Computed values

At the r2SCAN+rVV10 level, the point defect Ru<sub>Pb</sub> in rocksalt lead(II) sulfide shows a nearest-neighbour Ru–S distance, charge state 0 of 2.46 Å and a distance of the Ru atom from the lattice site, charge 0 of 0.01 Å.